Simulation summary

MS-PBEl gives 3R-tantalum disulphide (biaxial ε<sub>∥</sub> = -2%, (0001) plane) a mean density of states in a window of roughly ±0.2 eV centred on E<sub>F</sub> of 0.709 states/eV per atom and a ⟨v<sub>F</sub>⟩ of 2.847 10⁵ m/s. PBEsol gives cubic Zr<sub>3</sub>NbN<sub>4</sub> [Pm-3m, cubic] (cell parameters taken from Ti<sub>3</sub>NbN<sub>4</sub>) a mean density of states in a window of roughly ±0.2 eV centred on E<sub>F</sub> of 0.320 states/eV per atom. PBEsol gives monoclinic NbSb<sub>4</sub> [C2/c, monoclinic] a mean density of states in a window of roughly ±0.2 eV centred on E<sub>F</sub> of 0.497 states/eV per atom. HISS predicts that orthorhombic Ca<sub>2</sub>Co<sub>2</sub>BSi [Immm, orthorhombic] has a mean density of states in a window of roughly ±0.2 eV centred on E<sub>F</sub> of 0.306 states/eV per atom. r2SCAN+SOC gives cubic AgCu<sub>4</sub>In [F-43m, cubic] a mean density of states in a window of roughly ±0.2 eV centred on E<sub>F</sub> of 0.363 states/eV per atom. GAM predicts that Cu2Ga2Al [P-3m1] has a mean density of states in a window of roughly ±0.2 eV centred on E<sub>F</sub> of 0.352 states/eV per atom. LAK predicts that NbMoPd [P4/nmm] (+1% biaxial strain in the (001) plane) has a mean density of states in a window of roughly ±0.2 eV centred on E<sub>F</sub> of 0.610 states/eV per atom. r²SCAN gives Ta2IrPtCu2Al2 [P-4m2] a mean density of states in a window of roughly ±0.2 eV centred on E<sub>F</sub> of 0.373 states/eV per atom. r²SCAN predicts that rhombohedral Zn<sub>4</sub>SeTe<sub>3</sub> [R-3m, rhombohedral] (cell parameters taken from Sn<sub>4</sub>SeTe<sub>3</sub>) has a mean density of states in a window of roughly ±0.2 eV centred on E<sub>F</sub> of 0.463 states/eV per atom. r²SCAN gives NaCl-type gallium monotelluride (biaxial ε<sub>∥</sub> = +2.25%, (001) plane) a mean density of states in a window of roughly ±0.2 eV centred on E<sub>F</sub> of 0.432 states/eV per atom, a ⟨v<sub>F</sub>⟩ of 10.27 10⁵ m/s, an E<sub>strain</sub> of 6.544 meV atom⁻¹ and an average in-plane stress (tensile positive) of 1.925 GPa. r2SCAN+D3(BJ) predicts that cubic Zn<sub>2</sub>Ge [Fm-3m, cubic] has a mean density of states in a window of roughly ±0.2 eV centred on E<sub>F</sub> of 0.175 states/eV per atom and a ⟨v<sub>F</sub>⟩ of 10.47 10⁵ m/s. TPSS gives CaRu2Zn2B [P4/mmm] a mean density of states in a window of roughly ±0.2 eV centred on E<sub>F</sub> of 0.665 states/eV per atom. r²SCAN gives orthorhombic LuCo<sub>2</sub>B<sub>2</sub> [Fddd, orthorhombic] a mean density of states in a window of roughly ±0.2 eV centred on E<sub>F</sub> of 0.398 states/eV per atom. r²SCAN gives trigonal MoCu<sub>2</sub>Au<sub>2</sub> [P-3m1, trigonal] (cell parameters taken from MoPd<sub>2</sub>Au<sub>2</sub>) a mean density of states in a window of roughly ±0.2 eV centred on E<sub>F</sub> of 0.517 states/eV per atom. PBEsol predicts that rhombohedral Nb<sub>4</sub>W [R-3m, rhombohedral] has a mean density of states in a window of roughly ±0.2 eV centred on E<sub>F</sub> of 1.113 states/eV per atom. LDA gives tetragonal Ti<sub>2</sub>ZrZn [P4mm, tetragonal] a mean density of states in a window of roughly ±0.2 eV centred on E<sub>F</sub> of 1.021 states/eV per atom and a ⟨v<sub>F</sub>⟩ of 2.564 10⁵ m/s.